Simulation summary

rev-vdW-DF2 gives the band of the Si-O stretch of OH bonded to Si (mixed with the bend of OH bonded to Si; motion of the slab's own bonds; the lower in wavenumber of 2 such; 2 modes per cell) at the reacting site before the step O-MoOCl3* + NH3 → O-MoOCl2(NH2)* + HCl (earlier: MoOCl4 binds at O-H and loses Cl as HCl) on Q³ α-cristobalite SiO₂(101) surface (4.9 SiOH nm⁻²) (supercell cross-section 1.6 nm²) (remark: not checked against measurements; less sure, as it couples to atoms that were held) an IR intensity per cell with the field normal to the surface of 59 km/mol.

G0W0@r²SCAN + r²SCAN relaxation energies predicts that a Cu dopant on a Ta site in LiNbO3-type LiTaO₃ (remark: less sure for a partly filled d or f shell; the host's gap is unsure; a doubtful quasiparticle; not converged with the cell's size; not checked against measurements) has a (4-/3-) CTL above the VBM of 5.21 eV.

HSE06 predicts that polar orthorhombic (Pca21) ZrO2 with Al on 3.12% of the cation sites and H on 1.56% of the anion sites (stress-free, one quasi-random Zr31AlO63H cell, single domain, axis 1 the long one and 3 along the polarization as counted from fluorite) (remark: not checked against measurements) has an elastic tensor component C44 of 88 GPa, an elastic tensor component C55 of 75 GPa and an elastic tensor component C66 of 116 GPa.

BEEF-vdW on rescaled rev-vdW-DF2 geometries gives Sn_Si in Ti₅Si₃(0001) (top surface layer, Si/Ti-terminated) (remark: the same calculation in rev-vdW-DF2 missed its lab check on pure metals) a substitution energy referenced to solid α-Sn and solid Si of 0.34 eV and an energy change on moving the impurity to this site from an equivalent site 5.1 Å below the surface of -1.35 eV.

r²SCAN predicts that B_Si–H near the SiO₂-on-Si(001) interface, model 2 (2.8 angstroms inside the silicon from interface 1) (remark: one site in one model; includes a wider rearrangement of the stack; not checked against measurements) has a hydrogen binding energy (positive when bound, relative to the free atom) for a charge-conserving reaction at q = -1 of 1.68 eV, an energy required to remove H as a free atom with EF at the top of the Si valence band of 2.38 eV, a BE relative to gas-phase atomic H (EF = (EC + EV)/2 of Si, positive = favorable binding) of 2.00 eV and a binding energy Eb with respect to a free H atom (EF at the Si CBM, Eb > 0 if bound) of 1.68 eV.

PBEsol on HSE06 geometries gives a Co dopant on an In site in bixbyite In₂O₃ (Ia-3) (charge -1, spin 3/2, on the In site with 6 O at a mean 2.19 Å, about C2 symmetry, nucleus: O with 1 Co at 2.09 Å and 3 In at 2.16 to 2.19 Å, 2.09 Å from the atom with the most spin, mean of 2 alike) a ¹⁷O A_iso of -14.7 MHz, a uniaxial hyperfine constant b of the oxygen-17 nucleus (A∥ = a + 2b) of -2.76 MHz, a ¹⁷O nuclear quadrupole coupling e²Qq/h of 1.33 MHz and a spin density integrated over the atom's Voronoi cell of 0.069 electrons.

HSE06 predicts that a Ru dopant on a Sn site in rutile SnO₂ (P4₂/mnm) (charge +1, spin 3/2, about D2h symmetry, nucleus: O with 1 Ru at 1.95 Å and 2 Sn at 2.11 to 2.13 Å, 1.95 Å from the atom with the most spin, mean of 4 alike) has a Np↑ − Np↓ in the atom's PAW sphere of 0.090 electrons.

PW6B95-D3(BJ)//ωB97X-D3(BJ) gives the reactant complex of the gas-phase ligand exchange Hf(N(CH3)2)4 + Al(CH3)3 → Hf(N(CH3)2)3(CH3) + Al(N(CH3)2)(CH3)2 (singlet state) (remark: not checked against measurements) an enthalpy minus the summed enthalpies of the isolated reactants, all at 298 K of -131.6 kJ/mol.

HSE06 on r²SCAN geometries gives an In atom (bonded to 7 O; 3.68 Å from the defect) at an O vacancy with one H 4.0 Å away (charge -1; as H on metal; the missing O was bonded to 2 In and 2 Zn; the metals nearest to the vacant site are Ga at 1.6 Å, In at 1.6 Å, Zn at 2.1 Å, Ga at 3.2 Å and Zn at 3.4 Å) in non-crystalline In–Ga–Zn oxide with [In]:[Ga]:[Zn] = 3:1:1 (remark: such values missed their lab check, which had only other elements; a learned potential made the glass; it may ionize in a larger cell; metals trap two of the electrons, and in HSE06 such forms are almost never as stable as charge +1; the sign means little, as η is near 1) an indium-115 quadrupolar coupling C_Q of -196 MHz.

HSE06 on r²SCAN+rVV10 geometries predicts that a bilayer of MoSiGeN4 (N-Ge-N-Mo-N-Si-N from the bottom) on WSi2N4 in AbBcBbA CaAbAaC stacking (sites lettered from the bottom, anions in capitals, strained to a common lattice) (remark: not checked against measurements) has a theoretical energy band gap of 1.33 eV.

B3LYP-D4/C-PCM gives the second intermediate in the aqueous cleavage of the Si-N bond of Si(SiH3)2(NH2)-NHSiH3 (a cluster model of silicon-rich nitride) by HF with H3O⁺ (3 further explicit waters, etchant at 1 mol/L, its parts already together, associative path; at this point: adduct) a Si–N distance to the leaving group of 2.090 angstrom, a length of the new Si-F bond of 1.736 angstrom and a new bond–leaving group bond angle of 174 deg.

HSE06 on r²SCAN+rVV10 geometries gives polar o-ZrO₂ with 6.25% of the cations replaced by La and 1.56% of the O sites left vacant as compensation (lattice-matched to the polar phase's (001) plane under -1% biaxial strain, own minimum-energy orientation, cation disorder from a single Zr₃₀La₂O₆₃ SQS) (remark: not checked against measurements) an energy above the polar Pca2_1 film of 0.0 meV per formula unit.

rev-vdW-DF2 predicts that the band of the N-H stretch of NH bonded to three Mo (one mode per cell) at the reacting site after the step NH2* → NH* + H* (earlier: NH2 is adsorbed alone) on bare Mo(110) (1.1 nm² cell) (remark: the product may have lower forms) has a mean internuclear distance r of the bonds taking part in the stretch of 1.028 angstrom.

PBE0-D3(BJ)/SMD//B3LYP-D4 gives the breaking of the W-O bond in a cluster model of WO₃, WO₂(OH)-OWO₂OH, on reaction with OH⁻ in the aqueous phase (hydrolysis route, +1 explicit H2O, 1 M etchant) (remark: this method missed its lab check; the metal has fewer neighbors than in many solids, so may react far more easily than its film; the metal may hold too few waters; with so few waters the barrier may be far off; ωB97M-V's barriers on metals are below measured ones; forms with a further bridge, which can be much lower, were left out) a free energy of activation ΔG_act (25 °C, max. rise from reactants or any prior minimum) of 17.0 kJ/mol and a common logarithm of the transition-state theory (TST) rate per bond per second in 1 molar etchant at 25 °C of 9.8.

r²SCAN + T-matrix and Boltzmann transport predicts that an As interstitial defect in 4H-SiC (P6₃mc) (4H phase, 1 × 10^20 cm^-3 of defects with charge +5, ignoring scattering by free carriers, mean over crystal directions) (remark: this method missed its lab check on dopants that give free carriers; the defect's scattering is probably a little low) has a κL (300 K, massless defect, IFC perturbation only) of 240 W/mK.

r²SCAN gives HfO2 (Pca21) (polar orthorhombic structure, axes b < c < a, in shear on (001) along [010], other stresses relaxed) an interatomic distance of the most elongated Hf-O neighbor pair at 10.9% applied shear strain of 2.402 angstrom.